| crystal | symmetry | system | functional | remark | calculated minimum vertical band gap [eV] |
|---|---|---|---|---|---|
| AgCd2InSe4 | I-42m | - | DFT-LDA | doubtful: the gap is so narrow that the bands may be crossed or inverted | 0.019 |
| GeI3 | R-3 | -3% biaxial strain in the (10-10) plane | r2SCAN+D3(BJ) | - | 2.142 |